Computed values

clean m-HfO2(001), F atom (bonded to W; one of 2 alike) of intact adsorbed WF6, coverage 0.95 per nm²
functional: r2SCAN ΔSCF on r2SCAN+rVV10 geometries
remark: its lab check passed, but had no case like this; the surface is metastable, as it has a lower form; at best metastable, as a reacted form is lower; a bond of the surface opens; less sure, as electrons probably drifted into a level that the hole pulls down
BE(F 1s) relative to E_vac of the surface prior to adsorption (single-line experimental calibration): 691.99 eV

β-Si3N4(0001):F,NH (6.0 and 6.0 nm⁻²), F atom (bonded to Hf; one of 4 alike) of intact adsorbed HfF4, coverage 0.67 per nm²
functional: HSE06 ΔSCF on r2SCAN+rVV10 geometries
remark: its lab check passed, but had no case like this
BE(F 1s) relative to E_vac of the surface prior to adsorption (single-line experimental calibration): 690.98 eV